Calculated properties

* Zn2TiSnO6 (space group R3), on the lattice of Zn2HfSnO6: HSE06 (remark: without LO-TO splitting) ω_max(Γ) 659 cm⁻¹
* Zn3Cd2In2S8 (space group F222), -3.6% biaxial strain in the (001) plane: r2SCAN (remark: without LO-TO splitting) ω_max(Γ) 345 cm⁻¹
* SrMgInAl2 (space group Imm2): SevenNet-l3i5 (machine-learned potential) (remark: without LO-TO splitting) ω_max(Γ) 265 cm⁻¹
* Ta₂O₅ (tantalum pentoxide) (space group No. 59), uniaxially strained by -3% along [010]: PBEsol (remark: without LO-TO splitting) ω_max(Γ) 1038 cm⁻¹
* CuSiAsTe (space group R3m): r2SCAN (remark: without LO-TO splitting) ω_max(Γ) 366 cm⁻¹
* SnCuAu₂ (space group No. 160), -0.5% isotropic strain within the (10-10) plane: r2SCAN (remark: without LO-TO splitting) ω_max(Γ) 181 cm⁻¹
* KLiO (space group P4/nmm): PET-OMat-S (machine-learned potential) (remark: without LO-TO splitting) ω_max(Γ) 548 cm⁻¹
* SnIrScMg (space group No. 216): r2SCAN (remark: without LO-TO splitting) ω_max(Γ) 303 cm⁻¹
* EuMg₂As₂ (space group No. 164), (0001)-plane biaxial strain: -1.5%, cell clamped out of plane: r2SCAN (remark: without LO-TO splitting) ω_max(Γ) 289 cm⁻¹
* NiHfTi₂ (space group No. 123): HISS (remark: without LO-TO splitting) ω_max(Γ) 270 cm⁻¹
* Zn₄PdSr (space group No. 187): PET-OMat-S (machine-learned potential) (remark: without LO-TO splitting) ω_max(Γ) 197 cm⁻¹
* In2Ga2PAs3 (space group P3m1): LDA (remark: without LO-TO splitting) ω_max(Γ) 330 cm⁻¹
* InGa2Zn (space group P4/mmm): r2SCAN (remark: without LO-TO splitting) ω_max(Γ) 159 cm⁻¹
* Si4GeSn3 (space group Cmm2), +4.5% biaxial strain in the (001) plane: PET-MAD-S 1.6 (machine-learned potential) (remark: without LO-TO splitting) ω_max(Γ) 391 cm⁻¹
* AlGaHfTi (space group No. 47), with the lattice vectors of TiNbGaAl: MACE-MPA-0 (machine-learned potential) (remark: without LO-TO splitting) ω_max(Γ) 295 cm⁻¹
* NSe₂O (space group No. 2), P = 1 GPa: rVV10 (remark: without LO-TO splitting) ω_max(Γ) 761 cm⁻¹
* Sc3Pt2Al (space group Immm), -3% biaxial strain in the (001) plane, other dimensions held: PBEsol (remark: without LO-TO splitting) ω_max(Γ) 409 cm⁻¹
* TiMo5 (space group Cmmm): HSE06 (remark: without LO-TO splitting) ω_max(Γ) 301 cm⁻¹
* SnZrY (space group No. 129), with the lattice vectors of YZrBi: PBEsol (remark: without LO-TO splitting) ω_max(Γ) 209 cm⁻¹
* BaIn2 (space group Imma): r2SCAN (remark: without LO-TO splitting) ω_max(Γ) 137 cm⁻¹
* Ga₂ZnSrO₅ (space group No. 5): SevenNet-0+D3(BJ) (machine-learned potential) (remark: without LO-TO splitting) ω_max(Γ) 734 cm⁻¹
* ordered In₀.₇₅Al₀.₂₅P (space group No. 38): PBEsol (remark: without LO-TO splitting) ω_max(Γ) 393 cm⁻¹
* Pt₇Te (space group No. 225): PBEsol (remark: without LO-TO splitting) ω_max(Γ) 178 cm⁻¹
* YScNi2Al4 (space group Amm2): PBEsol (remark: without LO-TO splitting) ω_max(Γ) 386 cm⁻¹